Calculated properties

Compound; Symmetry; Case; Method; Remark; Result
W-O bond breaking by H₃PO₄(aq) in WO₃ modeled as a WO₂(OH)-OWO₂OH cluster; -; no added explicit water, 1 mol L⁻¹ etchant, pathway initiated by coordination of the incoming group at the metal; ωB97M-V/SMD//B3LYP-D4; "this method missed its lab check; includes the metal's uptake of water; the metal may hold too few waters; forms with a further bridge, which can be much lower, were left out"; ΔE_elec of the product complex vs. separated reactants -45.9 kJ mol⁻¹
MoP; P-6m2; bound F–vacancy pair, with the vacancy on the Mo site,, F coordinated by 2 Mo and 4 P, vacancy formation energy included, F referenced to F₂ gas and removed Mo to elemental Mo; r2SCAN+rVV10 on rescaled r2SCAN geometries; not checked against measurements; "solution energy E_sol excluding zero-point energy 0.94 eV; solution energy including r2SCAN zero-point energy 0.97 eV"
amorphous InGaZnO4 of low density (5.53 g/cm³); -; "In atom (bonded to 5 O; 3.33 Å from the defect) at interstitial H (charge +1; as a hydroxyl; nearest metals In at 2.7 Å, In at 2.8 Å, In at 3.0 Å, Ga at 3.2 Å and Ga at 3.3 Å)"; LAK on r2SCAN geometries; "such values missed their lab check, which had only other elements; a learned potential made the glass; includes a lasting rearrangement of the glass"; quadrupole coupling constant C_Q of ¹¹⁵In -217 MHz
amorphous 1:1:4 indium-gallium-zinc oxide; -; "O atom (bonded to 3 Zn; to 1 In and 3 Zn without the defect; 3.40 Å from the defect) at an O vacancy with one H 3.6 Å away (charge -1; as H on metal; the missing O was bonded to 2 In and 2 Zn; the metals nearest to the vacant site are In at 1.8 Å, In at 2.1 Å, Zn at 2.3 Å, Zn at 2.4 Å and In at 3.5 Å)"; LAK on r2SCAN geometries; "such values missed their lab check; a learned potential made the glass; it may ionize in a larger cell; metals trap two of the electrons, and in HSE06 such forms are almost never as stable as charge +1"; C_Q(¹⁷O) 2.82 MHz
osmium–thallium neutral-atom pair in isolation; -; lowest state found, E(AB) − E(A) − E(B); scalar-relativistic CCSD(T); not checked against measurements; "interaction energy at a separation of 0.45 Å 8068.8 eV; interaction energy at a separation of 1 Å 354.2 eV; interaction energy at a separation of 1.1 Å 226.6 eV"
β-Si3N4(0001) with 6.0 NH2 and 6.0 NH per nm²; -; "surface N atom (bonded to 2 H and Si, and to Hf of the adsorbate; donating an H bond to N; 0.1 Å below the adsorbate-free surface's top heavy atom; one of 3 alike) beside the adsorbed product of the step Hf-N-H* + Si2Cl6 → Hf-N-Si(SiCl3)Cl2* + HCl (earlier: HfCl4 binds at N-H and loses Cl as HCl, then NH3 replaces the grafted group's Cl with NH2, releasing HCl (three times); SiCl3 = trichlorosilyl), coverage 0.67 per nm²"; r2SCAN+rVV10; the product may have lower forms; "length of the shortest nitrogen–hydrogen bond 1.02 angstrom; largest bond length d(N–H) 1.04 angstrom; r(N-Si) 1.79 angstrom; N–Hf bond length to the adsorbate 2.29 angstrom; r(H···N) as hydrogen-bond donor 2.00 angstrom"
individual Al atom on the (100) surface of Rh; -; -; RPBE; the same calculation in r2SCAN+rVV10 missed its lab check on barriers; "hopping diffusion barrier E_hop along the lowest-barrier direction 0.925 eV; adatom–substrate atom exchange barrier 1.105 eV"
wurtzite BeO; -; B_Be defect, spin state with total moment 0 μB for defect charge +1 and 1 μB for defect charge 0; HSE; one charge is never the lowest (negative U); "configuration-coordinate difference ΔQ between the q = +1 and q = 0 equilibrium geometries 2.78 amu^½ Å; largest atomic displacement between the +1 and 0 charge states 0.67 angstrom"
zinc-blende ZnS; F-43m; S on Zn's site, charge +1, Cs but nearly C2v symmetry, local vibrational mode: the highest of 3; r²SCAN; -; isotopic shift of the harmonic frequency on replacing the defect's ³²S with ³⁴S -5.2 cm^-1
FSG (SiOF) with 7 at.% F (modeled as Si₃₆F₈O₆₈); -; reaction Si-O + H2S → Si-SH + H-O of one molecule with one Si-O bond, minimum over the sampled bonds of this type; rev-vdW-DF2 on r2SCAN+rVV10 geometries; "the same calculation in r2SCAN+rVV10 missed its lab check on reaction energies; the glass is a bond-switching model"; product-state energy with the free molecule plus empty glass as the zero of energy (negative = more stable) -0.01 eV
hydroxylated wurtzite ZnO(0001), with 5.6 bridging OH per nm²; -; "surface O atom (bonded to H and Zn, and to Zn of the adsorbate; 0.6 Å above the adsorbate-free surface's top heavy atom) beside the adsorbed product of the step O-H* + ZnMe2 → O-ZnMe* + CH4, coverage 0.92 per nm²"; PBEsol ΔSCF on r2SCAN+rVV10 geometries; "its lab check passed, but had no case like this; the slab has an unscreened polarization field; the slab's own field lowers the top's lines by roughly 0.2 eV against the substrate's; the product may have lower forms"; "O 1s BE (vs. E_vac of the adsorbate-free surface, one-point calibration to experiment) 534.60 eV; O 1s relative binding energy (substrate line set to zero) 1.08 eV"
BiSbTe₃; P2/m; Hᵢ defect, chemically ordered alloy; HSE; "an unsure finite-size correction; a charge may not be stable; a lower state may be missing; spin-orbit coupling matters here, and is left out; this method missed its lab check"; "trap level E_t − E_v (1+/1-) 0.52 eV; trap depth E_c − E_t (1+/1-) 0.11 eV"
MgO; Fm-3m; B_Mg–Na_Mg, charge state 0; r²SCAN; such values missed their lab check; "initial-state chemical shift of the O 1s binding energy with respect to the defect-free host, averaged over 2 atoms located 1.4 Å from the center of the defect 1.42 eV; initial-state O 1s BE shift vs. pristine bulk (one atom, 2.2 Å from defect center) -0.26 eV; initial-state O 1s BE shift vs. pristine bulk (one atom, 2.4 Å from defect center) 1.73 eV; initial-state O 1s BE shift vs. pristine bulk (one atom, 2.7 Å from defect center) -0.42 eV; initial-state O 1s core-level binding-energy shift relative to the perfect crystal (single atom 3.1 Å from the defect center, lower value of the 2 inequivalent sites at that distance) -0.79 eV; mean O 1s BE shift vs. defect-free bulk in the initial-state approximation (2 atoms 3.1 Å from the defect centre, higher-valued of 2 groups at this distance) -0.35 eV"
monoclinic ZrO2; P21/c; Ga on Zr's site next to interstitial F, charge 0, on the O site with 3 Zr at 2.05 to 2.16 Å; r²SCAN; such values missed their lab check; "initial-state O 1s BE shift vs. pristine bulk (one atom, 3.1 Å from defect center) 2.92 eV; initial-state O 1s core-level binding-energy shift relative to the perfect crystal (single atom 3.2 Å from the defect center, lower value of the 2 inequivalent sites at that distance) -0.14 eV; O 1s BE(defective) − BE(pristine), initial state only, single atom, higher-valued of 2 kinds of site at 3.2 Å from the defect centre -0.03 eV; initial-state O 1s BE shift vs. pristine bulk (one atom, 3.5 Å from defect center) 0.19 eV; initial-state O 1s BE shift vs. pristine bulk (one atom, 3.8 Å from defect center) 0.08 eV; initial-state O 1s BE shift vs. pristine bulk (one atom, 3.9 Å from defect center) -0.36 eV"
amorphous gallium-zinc oxide (1:2 Ga:Zn); -; undefected host, quenched structure no. 4; HSE06 ΔSCF on r2SCAN geometries; "such values missed their lab check; a learned potential made the glass"; "offset of the mean oxygen 1s minus gallium 2p binding-energy difference from the crystalline beta-Ga₂O₃ value -0.04 eV; shift in the average binding-energy separation (O 1s minus Zn 2p) with respect to crystalline ZnO -0.27 eV"
theta-Al₂O₃; -; F_O–Ga_Al, charge 0, spin 1/2, on the Al site with 4 O at a mean 1.77 Å and the O site with 3 Al at a mean 1.83 Å, about Cs symmetry, nucleus: O with 1 Ga at 1.89 Å and 3 Al at 1.89 to 1.92 Å, 1.89 Å from the atom with the most spin; r2SCAN on HSE06 geometries; "this charge is never the stable one; in a test radical the isotropic part was over 25% off the all-electron value"; "a_iso(¹⁷O) -132 MHz; ¹⁷O anisotropic hfi parameter (A∥ − a)/2 -14.7 MHz"
the gas-phase protolysis Cu(P(CH3)3)Cp + CH3OH → Cu(P(CH3)3)(CH3O) + CpH; -; -; ωB97X-D3(BJ); -; "change in entropy from reactants to products at 298 K and 1 bar 23.3 J/(mol K); ΔZPVE from reactants to products -1.6 kJ mol⁻¹"
wurtzite CdS; -; Mnᵢ defect; DD-RSH-CAM; this charge state isn't settled; distance between Mn and its nearest neighbor S in the +2 charge state 2.62 angstrom
Si2CN4; Aea2; La on C's site, with chemical potentials relative to the elements of -5.03 eV for La and 0 eV for C; r2SCAN with HSE06 band edges; "the host itself is unstable; the chemical potentials are unsure; not converged with the cell's size; not checked against measurements"; "formation energy (charge +1, Fermi level at VBM) 3.62 eV; formation energy (charge -1, Fermi level at VBM) 8.05 eV; formation energy (charge -2, Fermi level at VBM) 12.59 eV"
amorphous In-Ga-Zn oxide (In:Ga:Zn = 2:1:1); -; "Zn atom (bonded to 4 O; to 5 O without the defect; 3.05 Å from the defect) at an O vacancy (charge +2; the missing O was bonded to 1 In, 2 Ga and 1 Zn; nearest metals Ga at 2.1 Å, Ga at 2.3 Å, In at 2.7 Å, Ga at 3.0 Å and Zn at 3.0 Å)"; r²SCAN; "not checked against measurements; a learned potential made the glass; includes a lasting rearrangement of the glass; without the cell's charged background, about 0.2 eV higher per unit of positive charge; with the core hole its sign may differ"; "Zn 1s binding energy shift in the initial-state approximation, relative to the Zn mean in the pristine film -0.07 eV; Zn 1s BE shift (initial state only, same atom, defective minus pristine) -0.09 eV"
Ge(100)-(2×1), with one H on each dimer atom; -; "etch step (*Ge)GeI3 → *GeI + GeI2(g) (GeI2 leaving; once the site has reacted with 2 HI), 1.28 nm² cell"; r2SCAN+rVV10; "its k-points omit Γ, so the gap may be too wide; may include the relief of strain in an etched pit"; "E_HOMO − E_vac of the slab (after the step, any gaseous product desorbed) -5.13 eV; E_LUMO − E_vac of the slab (after the step, any gaseous product desorbed) -3.66 eV"
amorphous indium-zinc oxide (1:3 In:Zn); -; "O atom (neighbours Zn at 1.92 Å (which has 4 O), Zn at 1.95 Å (3 O), Zn at 1.98 Å (4 O), Zn at 2.05 Å (4 O); 2.71 Å from the defect) at an O vacancy (charge 0; the missing O was bonded to 1 In and 3 Zn; nearest metals Zn at 1.5 Å, Zn at 1.5 Å, In at 2.1 Å, Zn at 2.5 Å and Zn at 3.0 Å)"; HSE06 on r2SCAN geometries; "such values missed their lab check; a learned potential made the glass; it may ionize in a larger cell"; "C_Q(¹⁷O) 3.19 MHz; quadrupole asymmetry parameter η 0.16"
4H-SiC; -; N_C–O_C, hk configuration on the C sublattice, M = 1 μB (q = 0) and 0 μB (q = -1), metastable geometry in the -1 charge state; HISS; "one charge is never the lowest (negative U); such values missed their lab check"; "reorganisation energy λ for q = 0, starting at the q = -1 equilibrium geometry 0.98 eV; Huang-Rhys parameter for charge state 0, from the relaxed geometry of charge state -1 25; effective phonon energy at charge 0, 0/-1 configuration coordinate 37 meV; reorganisation energy λ for q = -1, starting at the q = 0 equilibrium geometry 0.56 eV; Huang-Rhys parameter for charge state -1, from the relaxed geometry of charge state 0 15; effective phonon energy at charge -1, 0/-1 configuration coordinate 33 meV"
InMe3 adsorbed on GaN(0001), with H on three in four of the top Ga atoms; -; adsorbed without dissociation, 0.95/nm²; ωB97M-V//r2SCAN+rVV10; "not checked against measurements; the slab has an unscreened polarization field; at best metastable, as a reacted form is lower in r2SCAN+rVV10; a bond of the surface opens"; energy of adsorption, negative when adsorption is favorable -1.43 eV
bare cubic TaN(100), distorted; -; C atom (bonded to H, 2 C and Pt) of intact adsorbed Pt(MeCp)Me3, coverage 0.65 per nm²; PBEsol ΔSCF on r2SCAN+rVV10 geometries; "its lab check passed, but had no case like this; the thin slab distorts; the surface is metastable, as it has a lower form; partly dissociated, with a bond stretched by over 18%; the slab is probably too thin, so it may be 0.4 eV off"; C 1s core-level binding energy relative to E_F (calibrated against one experimental peak) 284.90 eV
HCOOH* dissociation to CHOH* + O* on CO/Mo(110) with 7.1 CO species/nm²; -; cell cross-section 1.12 nm^2; r2SCAN+rVV10//rev-vdW-DF2; "the same calculation in rev-vdW-DF2 missed its lab check on clean surfaces' barriers; the barrier may be far too high, as the top wasn't joined to the reactant; any barrier to entering the layer is left out; no saddle, as the path falls straight to the products"; E_a,app along the proposed path (gas-phase reactant as reference) -1.27 eV
α-quartz SiO2; P3221; Ge on Si's site next to a vacancy of O, net spin 0 μB at charge 0 and 1 μB at charge -1; r²SCAN; "the same atoms are lower as another defect; such energies were too low in their lab check"; "optical ionization energy (vertical) for electron detrapping from charge -1 2.61 eV; vertical emission energy for radiative hole capture at charge state -1 4.00 eV"
silyl-transfer reaction VOCl₃ + SiH₂Cl₂ → VO(SiHCl₂)Cl₂ + HCl in the gas phase; -; -; transition-state theory with Eckart tunneling on PBE0-D3(BJ)//ωB97X-D3(BJ); not checked against measurements; "log₁₀ of the second-order rate constant (cm³ molecule⁻¹ s⁻¹) in the infinite-pressure limit at 100 °C -34.5; log₁₀ of the second-order rate constant (cm³ molecule⁻¹ s⁻¹) in the infinite-pressure limit at 200 °C -30.2; log₁₀ of the second-order rate constant (cm³ molecule⁻¹ s⁻¹) in the infinite-pressure limit at 300 °C -27.4; log₁₀ of the second-order rate constant (cm³ molecule⁻¹ s⁻¹) in the infinite-pressure limit at 400 °C -25.4"
amorphous indium-zinc oxide (1:5 In:Zn); -; "O atom (bonded to 1 In and 3 Zn; to 1 In and 4 Zn without the defect; 2.87 Å from the defect) at an O vacancy holding one H (charge +1; as H on metal; the missing O was bonded to 1 In and 3 Zn; nearest metals Zn at 2.0 Å, Zn at 2.2 Å, In at 2.6 Å, Zn at 2.7 Å and Zn at 3.2 Å)"; r²SCAN; "not checked against measurements; a learned potential made the glass; without the cell's charged background, about 0.2 eV higher per unit of positive charge; with the core hole its sign may differ"; "O 1s binding energy shift in the initial-state approximation, relative to the O mean in the pristine film 0.24 eV; O 1s BE shift (initial state only, same atom, defective minus pristine) -0.08 eV"
polar orthorhombic HfO₂ (space group 29) with cation-site La at 6.25% and compensating O vacancies on 1.56% of the O sublattice; -; Hf₃₀La₂O₆₃ SQS supercell, one configuration, matched to the polar phase's (001) plane at 0% biaxial strain, own lowest-energy orientation; r²SCAN; not checked against measurements; film energy relative to the polar orthorhombic phase (Pca2_1) film 0.0 meV per formula unit
monoclinic HfO₂; -; Sn_Hf–Cuᵢ, charge 0, spin 1/2, about C1 symmetry, nucleus: Cu with 3 O at 1.97 to 2.03 Å, 1 Sn at 2.45 Å and 2 Hf at 2.75 Å, part of the defect, 2.45 Å from the atom with the most spin; PBEsol on HSE06 geometries; "transition-metal guests' couplings missed their lab check; this charge is never the stable one; the orbital term is left out, and may be large"; axial hyperfine parameter b of copper-63 (A∥ = a_iso + 2b) 30.4 MHz
reactant complex of the gas-phase protolysis Ti(N(CH3)2)2Cl2 + HCOOH → Ti(N(CH3)2)(HCOO)Cl2 + HN(CH3)2; -; spin multiplicity 1; ωB97X-D3(BJ); -; "r_H–N (bond formed during the reaction) 4.32 angstrom; Mayer bond index of the H-N bond that the reaction creates 0.00"